First-principles data

Task: estimate the r2SCAN result for Pt4Zn4Ga3 [Immm, No. 71].
Answer: mean Bader basin volume (Pt) 20.3 Å³, mean Bader basin volume (Zn) 13.2 Å³ and mean Bader basin volume (Ga) 12.4 Å³

Q: What does r2SCAN give for Zr3P [Pnma]?
A: The colour CIELAB (L*) is 79, the colour CIELAB (a*) is 0.00, the colour CIELAB (b*) is 4 and the colour CIELAB (C*) is 4.

Q: What does r2SCAN give for Ba3LaO4 [I4/mmm, No. 139]?
A: The formation energy is -2.82 eV per atom.

Q: What does r²SCAN+rVV10 give for Cu2UI8 [C2/m, No. 12]?
A: The calculated least direct gap is 0.80 eV and the calculated band gap with spin-orbit coupling is 0.67 eV.